Formula	System	Functional	Remark	Shortest adsorbate–surface Br–Zr distance [angstrom]	Largest change in Br–H bond distance upon adsorption [angstrom]
HBr adsorbed on hydroxylated monoclinic ZrO2(-111), with 2.3 terminal OH, 2.3 bridging OH and 2.3 H2O per nm²	coverage 0.75 per nm², intact	r2SCAN+rVV10	at best metastable, as a reacted form is lower in r2SCAN+rVV10	3.12	0.008